First-principles data

At the r²SCAN+rVV10 level, monoclinic Rb2SSeTe (Cc, #9) shows a density of 4.11 g/cm³, an energy above competing phases of 3 meV/atom and a cohesive energy of 2.98 eV/atom. At the r2SCAN level, trigonal intermetallic Ta8MoGa2Sn (P-3m1, #164) shows a density of 14.29 g/cm³, an energy above competing phases of 262 meV/atom, a cohesive energy of 6.48 eV/atom and a states at Fermi level of 1.00 per eV per atom. At the r2SCAN level, cubic AcGaO6SrTi (F-43m, #216) shows a density of 7.25 g/cm³, an energy above competing phases of -6 meV/atom and a cohesive energy of 6.20 eV/atom. According to r2SCAN, cubic Ag3As6Ge5 (I-43m, #217) has a density of 6.12 g/cm³, an energy above competing phases of 20 meV/atom and a cohesive energy of 3.26 eV/atom. According to r2SCAN, sodalite-type Mg4N12P6S has a density of 2.83 g/cm³, an energy above competing phases of -99 meV/atom and a cohesive energy of 4.82 eV/atom. At the r2SCAN level, tetragonal ruthenium osmium aluminum germanide RuOs2Al2Ge3 (P-4n2, #118) shows a density of 10.55 g/cm³ and a cohesive energy of 5.48 eV/atom. At the r2SCAN level, hexagonal lutetium thorium tin boride Lu2Th3Sn3B (P63/mcm, #193) shows a density of 9.79 g/cm³, an energy above competing phases of 10 meV/atom, a cohesive energy of 5.38 eV/atom and a states at Fermi level of 0.67 per eV per atom. At the r2SCAN level, cubic rhodium iridium phosphide RhIrP (F-43m, #216) shows a density of 12.84 g/cm³, an energy above competing phases of -5 meV/atom, a cohesive energy of 5.98 eV/atom and a states at Fermi level of 0.27 per eV per atom.